DFT (r2SCAN) gives Co2Ir in C2/m, no. 12 a magnetic polarization J of 1.42 T and a spin polarisation P(E_F) of -52 %. DFT (r2SCAN) gives Hf2FeIr in Fm-3m a magnetic polarization J of 0.18 T and a spin polarisation P(E_F) of 67 %. r²SCAN+U predicts that titanium metaphosphate (TiP3O9) in Cc, no. 9 has a magnetic polarization J of 0.070 T. DFT (r2SCAN) predicts that Y8PtZn2 in C2/m has a magnetic polarization J of 0.021 T and a spin polarisation P(E_F) of 6 %. r²SCAN+rVV10 gives Ce2HfK2S6 in C2/m, no. 12 a magnetic polarization J of 0.075 T. DFT (r2SCAN) predicts that BaRu3O12 in R3c has a magnetic polarization J of 0.066 T and a spin polarisation P(E_F) of 100 %. DFT (r2SCAN) gives FePdRhZn in F-43m, no. 216 a magnetic polarization J of 0.89 T and a spin polarisation P(E_F) of -77 %. DFT (r2SCAN) predicts that AgHf2Sc2 in I4/mmm, no. 139 has a magnetic polarization J of 0.14 T and a spin polarisation P(E_F) of -10 %. r²SCAN+rVV10 gives Ba2CeUSe6 in P21/c a magnetic polarization J of 0.004 T and a spin polarisation P(E_F) of -11 %. r²SCAN+U predicts that IrMn2O9Ra3 in R-3m, no. 166 has a magnetic polarization J of 0.27 T and a spin polarisation P(E_F) of 100 %. r²SCAN+rVV10 gives C12H16N6NiO2S2 in P-1, no. 2 a magnetic polarization J of 0.058 T. r²SCAN+U gives Ca2Fe3O24P6Sb in R3, no. 146 a magnetic polarization J of 0.13 T. r²SCAN+U gives AcFeO6Pu in P312, no. 149 a magnetic polarization J of 0.60 T. DFT (r2SCAN) gives Zr9C4O2 in P-3c1 a magnetic polarization J of 0.048 T and a spin polarisation P(E_F) of -24 %. r²SCAN+rVV10 gives K2UNp2Te6 in C2/m a magnetic polarization J of 0.27 T and a spin polarisation P(E_F) of 100 %. DFT (r2SCAN) predicts that CaF12Rb2Zn3 in R-3m, no. 166 has a magnetic polarization J of 0.084 T and a spin polarisation P(E_F) of -100 %. DFT (r2SCAN) predicts that Gd2LiRu in Fm-3m, no. 225 has a magnetic polarization J of 2.00 T and a spin polarisation P(E_F) of 50 %. r²SCAN+rVV10 predicts that Br6In2NaNp in R3, no. 146 has a magnetic polarization J of 0.13 T. DFT (r2SCAN) gives Sr6Ca2Mg in P42/mnm a magnetic polarization J of 0.009 T and a spin polarisation P(E_F) of -17 %. DFT (r2SCAN) predicts that Fe2NiPt in Pmmm has a magnetic polarization J of 1.64 T and a spin polarisation P(E_F) of -56 %. In experiments on Fe2NiPt (L1_0, P4/mmm), the saturation magnetisation is 1.66 T (film on MgO, nominal 25 at.% Ni, SQUID magnetometry). r²SCAN+U predicts that KO12P3V2 in Cc, no. 9 has a magnetic polarization J of 0.10 T. DFT (r2SCAN) predicts that Ga6LaMn in P4/mmm, no. 123 has a magnetic polarization J of 0.24 T and a spin polarisation P(E_F) of -13 %. DFT (r2SCAN) predicts that Sc3Sn in P63/mmc, no. 194 has a magnetic polarization J of 0.30 T and a spin polarisation P(E_F) of -21 %. DFT (r2SCAN) predicts that CuNiRhZn in F-43m, no. 216 has a magnetic polarization J of 0.15 T and a spin polarisation P(E_F) of -65 %.